First-principles data

compound	symmetry	system	theory	remark	result
ordered Hf0.5Zr0.5O2	No. 7	nearest-neighbor Ga(Hf)–N(O) pair, polar orthorhombic phase, Hf and Zr in alternate (001) planes, charge +1, at a 3-fold site of O, C1 symmetry	RPBE at r²SCAN's lattice	-	d(N–O) at the defect 1.394 angstrom
clean (111) surface of rhodium	-	surface Rh atom (bonded to 9 Rh, and to Si of the adsorbate; level with the adsorbate-free surface's top heavy atom; one of 2 alike) beside the adsorbed product of the step SiH2Cl* → SiH2* + Cl* (earlier: SiH2Cl2 dissociates at its bond to Cl), coverage 1.01 per nm²	r²SCAN on r²SCAN+rVV10 geometries	the product may have lower forms	atoms-in-molecules (AIM) charge on Rh in the ground state -0.36 e; net Bader charge of the core-ionized rhodium atom, core-hole charge included -0.40 e; difference between the highest and lowest initial-state Rh 3d5/2 shifts of like atoms 0.10 eV
(111) face of bare nickel	-	ordered monolayer of the carboxylic acid C12H24O3 (R-COOH → RCOO* + ½ H2, R = 11-hydroxyundecyl)	rev-vdW-DF2	not checked against measurements; a small difference, which magnifies errors	differential reaction energy per molecule from 3.85 to 4.81 molecules/nm² (negative = favorable) -1.7 eV; differential reaction energy per molecule from 4.81 to 5.50 molecules/nm² (negative = favorable) -1.5 eV
cubic Sc2O3	Ia-3	Ti migration by the interstitial mechanism, path: the lowest for long-range travel, charge +2	r²SCAN	not checked against measurements	activation energy for migration 2.13 eV; pressure derivative of the migration barrier, dE_m/dP 2.4 Å3